DFT results

| formula | space group | case | theory | calculated band-gap energy [eV] | experiment |
|---|---|---|---|---|---|
| AlBaLaO6Ti | #216 | in the LaPbAlTiO6 lattice | PBE | 2.85 | - |
| HfSe2 | - | sheet | HSE06@PBE | 1.26 | - |
| F4H4InN | #140 | in the H4GaNF4 lattice | PBE0 | 6.98 | - |
| Zr3Sn | Fm-3m | - | PBE+SOC | 0.00 | Zr3Sn (A15, Pm-3n): band gap 0 eV (a metal, no gap) |